{"compound": "α-cristobalite SiO2(101) surface with 4.9 single silanol groups per nm²", "system": "band of the O-H stretch of weakly hydrogen-bonded OH bonded to Si (the highest in wavenumber of 3 such; 2 modes per cell) at the reacting site after the step Zr-O-H* + HfCl4 → Zr-O-HfCl3* + HCl (earlier: ZrCl4 binds at O-H and loses Cl as HCl, then H2O replaces the grafted group's Cl with OH, releasing HCl (three times)), simulation cell of 1.6 nm²", "method": "GGA-PBEsol", "remark": "the product may have lower forms", "average length of the stretching bonds [Å]": 0.978}